DFT results

compound	symmetry	system	theory	remark	result
CrB-type strontium monogermanide	-	-	r2SCAN meta-GGA	-	formation energy per atom -0.7 eV per atom
magnesium zinc beryllium nitride (Mg3Zn2BeN4)	No. 24	-	HSE06 hybrid DFT	-	calculated minimum vertical gap between the valence and conduction bands 2.30 eV; ρ_calc 4.07 g/cc
Cs2AgCrBr6	Fm-3m	-	r²SCAN+rVV10	-	atomic volume 30 Å3/atom
YCmH3	No. 227	-	r2SCAN meta-GGA	-	site magnetic moment (max.) 6.39 Bohr magnetons; volume magnetization μ0M 0.00 T; absolute DOS spin polarization at EF 0.0 %; energy by which FM order is favored over the best competing order -23.4 meV per magnetic atom
PdTeCl	No. 59	-	HSEsol	-	formation energy per atom -0.6 eV per atom
UNSe	P4/nmm	species: ice, start: crystal	DFT (PBE)	-	exothermicity of the reaction with ice 0.44 eV per molecule; first-step mass uptake from ice 8.2 %
europous sulfate	No. 160	-	r²SCAN+rVV10	the magnetic order is undecided	site magnetic moment (max.) 6.77 Bohr magnetons; volume magnetization μ0M 1.03 T; energy by which FM order is favored over the best competing order 0.0 meV per magnetic atom
LiSc2Ag intermetallic	No. 129	-	DFT (PBE)	-	ρ_calc 4.14 g/cc; energy relative to competing phases 27 meV per atom; atomisation energy per atom 3.22 eV per atom; total DOS at the Fermi energy 0.98 per eV per atom
cesium lithium vanadium fluoride (Cs2LiVF6)	No. 139	-	r²SCAN+rVV10	-	total magnetic moment per atom 0.2 Bohr magnetons per atom
magnesium dihydride	No. 141	-	HSE06 hybrid DFT	-	calculated energy band gap 4.6 eV
DyS	Fm-3m	-	DFT (PBE)	-	formation energy per atom -2.0 eV per atom
Li2Pt(OH)6	C2	-	r²SCAN+rVV10	-	formation energy per atom -1.3 eV per atom
KVB2O6	No. 9	-	r2SCAN meta-GGA	-	formation energy per atom -2.5 eV per atom
Ba2Mn3Sb2O2	No. 139	-	r²SCAN+rVV10	-	ρ_calc 6.14 g/cc; atomisation energy per atom 4.42 eV per atom; total DOS at the Fermi energy 0.19 per eV per atom
calcium manganese scandium oxide (Ca3Mn4Sc2O11)	No. 8	-	r²SCAN+U	the magnetic order is undecided	site magnetic moment (max.) 4.17 Bohr magnetons; volume magnetization μ0M 0.10 T; energy by which FM order is favored over the best competing order -12 meV per magnetic atom
PtS2Br6	No. 2	-	HSE06 hybrid DFT	-	calculated energy band gap 2.6 eV
Ca(HSO4)2·H2O	C2	-	r²SCAN+rVV10	-	total magnetic moment per atom 0.0 Bohr magnetons per atom
α-cadmium indium selenide	-	-	r²SCAN+rVV10	-	total magnetic moment per atom 0.0 Bohr magnetons per atom
strontium iron scandium oxide (SrFeScO4)	No. 12	-	r²SCAN+U	-	formation energy per atom -2.9 eV per atom
iron chromium sulfide (FeCr3S6)	No. 11	-	r2SCAN meta-GGA	-	site magnetic moment (max.) 3.39 Bohr magnetons; volume magnetization μ0M 0.25 T; energy by which FM order is favored over the best competing order -106 meV per magnetic atom
lanthanum vanadium nitride (La5V3N10)	No. 99	-	r2SCAN meta-GGA	-	formation energy per atom -1.4 eV per atom
HBO	I41md	-	r2SCAN meta-GGA	-	ρ_calc 2.09 g/cc; energy relative to competing phases 104 meV per atom; atomisation energy per atom 5.12 eV per atom
lutetium indium oxide (Lu3InO6)	No. 146	-	HSE06 hybrid DFT	-	calculated minimum vertical gap between the valence and conduction bands 5.00 eV; ρ_calc 9.06 g/cc
ScCoAl2 intermetallic	No. 63	-	r2SCAN meta-GGA	-	bulk modulus 114 GPa
copper nickel oxide (CuNi4O8)	No. 166	-	r²SCAN+U	-	ρ_calc 5.33 g/cc; total DOS at the Fermi energy 0.30 per eV per atom
lead europium selenide (PbEu3Se4)	No. 47	-	r²SCAN+rVV10	-	formation energy per atom -1.9 eV per atom
SrI2	I4/m	-	HSE06 hybrid DFT	-	calculated minimum vertical gap between the valence and conduction bands 5.20 eV
Sc3RuIn2 intermetallic	No. 164	spin-unpolarized	r2SCAN meta-GGA	-	calculated energy band gap 0.0 eV
Y3PS3	No. 161	-	r²SCAN+rVV10	-	formation energy per atom -2.2 eV per atom
strontium technetium oxide (SrTcO3)	No. 140	-	r2SCAN meta-GGA	-	atomic volume 12 Å3/atom
GdTh2B6C3	No. 191	-	r2SCAN meta-GGA	-	atomic volume 12 Å3/atom
CsPbIO6	No. 149	-	r²SCAN+rVV10	-	atomic volume 19 Å3/atom